Computed values

When a Zn vacancy with added H near the interface of amorphous HfO₂ on amorphous InGaZn₄O₇ (distance from interface 1 into the amorphous InGaZn₄O₇: 2.2 Å) is calculated with HISS (remark: one site in one model; a metastable level in HSE06; the passivant doesn't stay bonded at the defect; the defect moves or rebonds away from this site; includes a wider rearrangement of the stack; its depth differs with its charge; the same calculation in HSE06 missed its lab check), the transition level above valence band of amorphous InGaZn4O7 (+1/-1) is 1.71 eV. When an O vacancy with added H and F near the interface of amorphous Al2O3 on amorphous InGaZn4O7 (0.2 Å into the amorphous Al2O3 from interface 1) is calculated with HISS (remark: one site in one model; a metastable level in HSE06; the same calculation in HSE06 missed its lab check), the transition level above valence band of amorphous InGaZn4O7 (+1/0) is 1.31 eV.